ordered SrCaMgAs<sub>0.5</sub>P<sub>1.5</sub> (Cm, #8), shear strain of +2.25% between the [001] and [010] directions by DD-r²SCANH -> calculated band gap 2.11 eV
ordered In<sub>0.6</sub>Ga<sub>0.4</sub>P<sub>0.4</sub>Sb<sub>0.6</sub> (C2, #5), (010) biaxial strain, ε<sub>∥</sub> = +1.6%, ε<sub>⊥</sub> = 0 by r²SCAN -> wavenumber of the lowest-lying optical phonon at the Brillouin zone centre (negative if imaginary) 62.15 cm-1
AuPt<sub>2</sub>Zn (P4/mmm, #123) by revTPSS -> density of states N(E) averaged over approximately E<sub>F</sub> ± 0.2 eV 0.735 states/eV per atom, avg. Fermi velocity v<sub>F</sub> 4.269 10⁵ m/s
ordered Sc<sub>0.25</sub>In<sub>0.25</sub>Ga<sub>0.5</sub>N (P3m1, #156) by CAM-B3LYP -> calculated band gap 5.19 eV